First-principles data

| Compound | Case | Theory | Remark | Result |
|---|---|---|---|---|
| the reaction Ni(Me-amd)2* → Ni(CH3NC(CH3)NCH2)(Me-amd)* + H* on Al-terminated Ni2Al3(10-11) | Me-amd: N,N'-dimethylacetamidinate | rev-vdW-DF2 | the barrier may be too low, as DFT didn't follow the whole path | breaking C-H bond distance at the TS 2.14 Å; absolute value of the transition-state imaginary frequency, frozen slab 162 cm⁻¹; q_ads(TS), net Bader charge -2.83 e; ZPE correction to the forward barrier -0.17 eV |
| reaction Co(acac)3* → Co(CH3C(O)CHC(CH2)O)(acac)2* + H* on Co/Si-terminated CoSi(100) precovered with 14.1 Si per nm² | 1.56 nm² cell, acac: acetylacetonate | rev-vdW-DF2 | the surface itself rearranges | breaking C-H bond distance at the TS 1.54 Å; absolute value of the transition-state imaginary frequency, frozen slab 876 cm⁻¹; q_ads(TS), net Bader charge -1.39 e; ZPE correction to the forward barrier -0.20 eV |
| the reaction Pt(CH3)3(Cp)* → Pt(CH2)(CH3)2(Cp)* + H* on Si-terminated PtSi(011) (axes b < a < c) precovered with 17.7 Pt per nm² | 1.58 nm² cell | rev-vdW-DF2 | the barrier may be far too high, as the path may not begin at the reactant's lowest pose | breaking C-H bond distance at the TS 1.40 Å; absolute value of the transition-state imaginary frequency, frozen slab 646 cm⁻¹; q_ads(TS), net Bader charge 0.24 e; ZPE correction to the forward barrier -0.17 eV |
| reaction Pt(MeCp)* → Pt(cyclo[C(CH2)CHCHCHCH])* + H* on Pt(111) | - | rev-vdW-DF2 | the barrier may be too low, as DFT didn't follow the whole path | breaking C-H bond distance at the TS 1.84 Å; absolute value of the transition-state imaginary frequency, frozen slab 110 cm⁻¹; q_ads(TS), net Bader charge 0.43 e; ZPE correction to the forward barrier -0.15 eV |
| reaction Rh(C2H4)2(Cp)* + O* → Rh(cyclo[CCHCHCHCH])(C2H4)2* + OH* on Rh(100) | - | rev-vdW-DF2 | - | breaking C-H bond distance at the TS 1.52 Å; length of the forming H-O bond in the transition state 1.13 Å; absolute value of the transition-state imaginary frequency, frozen slab 749 cm⁻¹; q_ads(TS), net Bader charge -0.96 e; ZPE correction to the forward barrier -0.13 eV |
| the reaction HCOOH* → COOH* + H* on Mo(321) precovered with 1.8 acac per nm² | 1.67 nm² cell, acac: acetylacetonate | rev-vdW-DF2 | the layer has a lower arrangement that the search missed | breaking C-H bond distance at the TS 1.41 Å; absolute value of the transition-state imaginary frequency, frozen slab 486 cm⁻¹; q_ads(TS), net Bader charge -0.96 e; ZPE correction to the forward barrier -0.13 eV |
| the reaction HCHO* → HCO* + H* on Si-terminated HfSi(210) (axes b < c < a) | - | rev-vdW-DF2 | - | breaking C-H bond distance at the TS 1.72 Å; absolute value of the transition-state imaginary frequency, frozen slab 907 cm⁻¹; q_ads(TS), net Bader charge -1.17 e; ZPE correction to the forward barrier -0.16 eV |
| surface reaction CHNH2* → CNH2* + H* over θ-CuAl2(101) (Al/Cu termination) | - | rev-vdW-DF2 | - | breaking C-H bond distance at the TS 1.62 Å; absolute value of the transition-state imaginary frequency, frozen slab 554 cm⁻¹; q_ads(TS), net Bader charge -1.28 e; ZPE correction to the forward barrier -0.18 eV |
| reaction Ni(CH2CHCH2)(Cp)* → Ni(cyclo[CCHCHCHCH])(CH2CHCH2)* + H* on Al/Ni-terminated NiAl(110) precovered with 10.7 H per nm² | lateral cell area: 0.94 nm² | rev-vdW-DF2 | - | breaking C-H bond distance at the TS 1.55 Å; absolute value of the transition-state imaginary frequency, frozen slab 649 cm⁻¹; q_ads(TS), net Bader charge -0.53 e; ZPE correction to the forward barrier -0.18 eV |
| the reaction cyclo[CH2CH2CH2CH2CH2]* → cyclo[CH2CH2CH2CH2CH]* + H* on Si/Ti-terminated Ti5Si3(0001) | - | rev-vdW-DF2 | the program warned about an electronic state | breaking C-H bond distance at the TS 1.46 Å; absolute value of the transition-state imaginary frequency, frozen slab 840 cm⁻¹; q_ads(TS), net Bader charge -0.55 e; ZPE correction to the forward barrier -0.14 eV |
| MoSi2(110) surface step C2H2(a) → CHC(a) + H(a) (tetragonal phase, Mo/Si-terminated) | - | rev-vdW-DF2 | - | breaking C-H bond distance at the TS 1.69 Å; absolute value of the transition-state imaginary frequency, frozen slab 827 cm⁻¹; q_ads(TS), net Bader charge -1.82 e; ZPE correction to the forward barrier -0.20 eV |
| elementary step cyclo[CH2CH2CH2CH2CH2]* → cyclo[CH2CH2CH2CH2CH]* + H* on the Al/Ru-terminated RuAl(110) surface | - | rev-vdW-DF2 | - | breaking C-H bond distance at the TS 1.61 Å; absolute value of the transition-state imaginary frequency, frozen slab 879 cm⁻¹; q_ads(TS), net Bader charge -0.23 e; ZPE correction to the forward barrier -0.14 eV |